Computed values

Q: What does LDA give for the (11-20) surface of MgCdS2 [P3m1] (6.1 Å film)?
A: The CBM depth below vacuum is 3.92 eV.

Task: estimate the r2SCAN result for a RuNiGe2(010) slab [Pmn21] (16.8 Å thick film).
Answer: specific surface energy 2.44 J m-2